Calculated properties

HSE06 hybrid DFT predicts that monoclinic La2PaPuN6 (space group P21/c, no. 14) has a theoretical electronic band gap of 1.9 eV.
HSE06 hybrid DFT predicts that monoclinic Ag2HgSiTeS3 (space group Cm, no. 8) has a theoretical electronic band gap of 1.1 eV.
HSE06 hybrid DFT gives monoclinic CsCeCr2O8 (space group C2/m, no. 12) a theoretical electronic band gap of 1.9 eV.
r2SCAN meta-GGA gives tetragonal Mg2CrIr5B2 (space group P4/mbm, no. 127) a theoretical electronic band gap of 0.0 eV.
r2SCAN meta-GGA gives monoclinic RhAg2Au8 (space group C2/m, no. 12) a theoretical electronic band gap of 0.0 eV.
r2SCAN meta-GGA predicts that Ca3Ta3NbN8 (space group R-3m) has a theoretical electronic band gap of 0.0 eV.
HSE06 hybrid DFT predicts that orthorhombic FeSb(P2O7)2 (space group Pna21, no. 33) has a theoretical electronic band gap of 4.2 eV.
HSE06 hybrid DFT gives tetragonal GaSbO4 (gallium antimonate) (space group I41md, no. 109) a theoretical electronic band gap of 2.8 eV.
HSE06 hybrid DFT gives tetragonal CaLaFeO4 (space group I4mm, no. 107) a theoretical electronic band gap of 3.7 eV.
r2SCAN+rVV10 gives orthorhombic Rb2LiPbI5 (space group Cmc21, no. 36) a theoretical electronic band gap of 2.9 eV.
r2SCAN meta-GGA predicts that tetragonal Ba2IrN2 (space group I4/mmm, no. 139) has a theoretical electronic band gap of 0.0 eV.
r2SCAN+rVV10 gives KLuSe2 (space group R-3m) a theoretical electronic band gap of 2.3 eV.
r2SCAN+rVV10 predicts that In3SnI5 (space group C2/c) has a theoretical electronic band gap of 2.1 eV.
r2SCAN meta-GGA gives monoclinic Na3Mn2SbS6 (space group C2/m, no. 12) a theoretical electronic band gap of 0.4 eV.
HSE06 hybrid DFT predicts that orthorhombic Cs2Ag2TiSe4 (space group C222, no. 21) has a theoretical electronic band gap of 2.1 eV.
HSE06 hybrid DFT gives orthorhombic Li5MoBr8 (space group Cmmm, no. 65) a theoretical electronic band gap of 3.7 eV.